DFT-PBE predicts that a sheet of In6Te2SSe3 (remark: doubtful: the cell and its end members may not have kept one structure) has a mixing enthalpy ΔH_mix with respect to In₂TeSe and In₂SSe in the same 2D structure of -6.623 meV/atom.